Calculated properties

At the optB88-vdW//rev-vdW-DF2 level, O-precovered Ru(10-15) (8.9 O per nm²) with adsorbed SiH3 (1.35 nm² surface supercell) (remark: the same calculation in rev-vdW-DF2 missed its lab check on clean surfaces; the layer rearranges into a higher form than its reference, and a lower one may exist; an adsorbed state may be short-lived; the search may have missed a lower arrangement of the layer) shows a coverage-induced change in adsorption energy from the clean surface (positive if weaker) of 0.63 eV.
According to RPBE//rev-vdW-DF2, CH2CH2OH on rhodium(111) with a Me-amd precoverage of 2.5 per nm² (1.57 nm² cell, Me-amd: N,N'-dimethylacetamidinate) (remark: the same calculation in rev-vdW-DF2 missed its lab check on clean surfaces; the clean surface's cell may differ in width) has a coverage-induced change in adsorption energy from the clean surface (positive if weaker) of 0.73 eV.
According to r2SCAN+rVV10//rev-vdW-DF2, Mo(N(CH3)2)4 on an Mo(321) slab with 10.8 O per nm² preadsorbed (1.67 nm² surface supercell) (remark: the same calculation in rev-vdW-DF2 missed its lab check on clean surfaces; the layer rearranges into a higher form than its reference, and a lower one may exist; an adsorbed state may be short-lived) has a coverage-induced change in adsorption energy from the clean surface (positive if weaker) of 1.30 eV.
At the optB88-vdW//rev-vdW-DF2 level, the NH3 adsorbate on Ir(211) precovered with ethylcyclopentadienyl at an areal density of 1.6 nm⁻² (1.82 nm² surface supercell) (remark: the same calculation in rev-vdW-DF2 missed its lab check on clean surfaces; the clean surface's cell may differ in width) shows a coverage-induced change in adsorption energy from the clean surface (positive if weaker) of 0.32 eV.
At the RPBE//rev-vdW-DF2 level, SiH3N(CH3)2 adsorbed on Si-terminated tetragonal MoSi2(112) precovered with 8.1 CO per nm² (1.24 nm² cell) (remark: the same calculation in rev-vdW-DF2 missed its lab check on clean surfaces; the surface itself rearranges; the layer rearranges into a lower form than its reference; the layer has a lower arrangement that the search missed; may include a further rebuilding of the surface; it binds differently on the clean surface) shows a coverage-induced change in adsorption energy from the clean surface (positive if weaker) of 0.47 eV.
At the RPBE//rev-vdW-DF2 level, Ni(dmap)2 adsorbed on Ni/Si-terminated NiSi(111) precovered with 5.2 Cl per nm² (1.54 nm² cell, dmap: 1-dimethylamino-2-propoxide) (remark: the same calculation in rev-vdW-DF2 missed its lab check on clean surfaces; the layer rearranges into a higher form than its reference, and a lower one may exist; an adsorbed state may be short-lived; the search may have missed a lower arrangement of the layer) shows a coverage-induced change in adsorption energy from the clean surface (positive if weaker) of 3.10 eV.
At the optB88-vdW//rev-vdW-DF2 level, AlH(CH3)2 adsorbed on Al-terminated γ-TiAl(110) precovered with 3.7 CH3CH(CH3)O per nm² (1.37 nm² surface supercell) (remark: the same calculation in rev-vdW-DF2 missed its lab check on clean surfaces; an adsorbed state may be short-lived; the search may have missed a lower arrangement of the layer; it binds differently on the clean surface) shows a coverage-induced change in adsorption energy from the clean surface (positive if weaker) of -0.08 eV.
At the RPBE//rev-vdW-DF2 level, SiHI2 on CoSi2(111) with Si termination and an Cl precoverage of 9.0 per nm² (1.12 nm² surface supercell) (remark: the same calculation in rev-vdW-DF2 missed its lab check on clean surfaces; an adsorbed state may be short-lived; may include a further rebuilding of the surface) shows a coverage-induced change in adsorption energy from the clean surface (positive if weaker) of 3.56 eV.
At the optB88-vdW//rev-vdW-DF2 level, the ScCl3/Al3Sc(111) adsorption system (Al/Sc-terminated, 8.6 CH3/nm² preadsorbed) (1.16 nm² surface supercell) (remark: the same calculation in rev-vdW-DF2 missed its lab check on clean surfaces; the layer rearranges into a higher form than its reference, and a lower one may exist; it binds differently on the clean surface) shows a coverage-induced change in adsorption energy from the clean surface (positive if weaker) of 1.39 eV.
At the RPBE//rev-vdW-DF2 level, SiH2I2/TaSi2(10-12) (Si-terminated, Si precoverage 11.8 nm⁻²) (1.53 nm² surface supercell) (remark: the same calculation in rev-vdW-DF2 missed its lab check on clean surfaces; an adsorbed state may be short-lived; it may split as it lands; it binds differently on the clean surface) shows a coverage-induced change in adsorption energy from the clean surface (positive if weaker) of 0.24 eV.
At the rev-vdW-DF2 level, adsorbed AlCl3 on the aluminum-terminated (100) surface of RuAl already bearing 11.2 CO per square nanometer (1.07 nm² surface supercell) (remark: this method missed its lab check on clean surfaces; it may split as it lands; it binds differently on the clean surface) shows a coverage-induced change in adsorption energy from the clean surface (positive if weaker) of 2.25 eV.
At the r2SCAN+rVV10//rev-vdW-DF2 level, Co(iPr-amd)2 adsorbed on Co/Si-terminated CoSi(100) precovered with 2.6 CH3 per nm² (1.56 nm² cell, iPr-amd: N,N'-diisopropylacetamidinate) (remark: the same calculation in rev-vdW-DF2 missed its lab check on clean surfaces; a bond is so stretched that an adsorbate may be little more than its pieces; the energy of spin polarization is rev-vdW-DF2's; close to its periodic image, so may depend on the cell's size; the slab's lower magnetic state isn't used; may be bound too weakly, as this method favours another spin) shows a coverage-induced change in adsorption energy from the clean surface (positive if weaker) of 1.23 eV.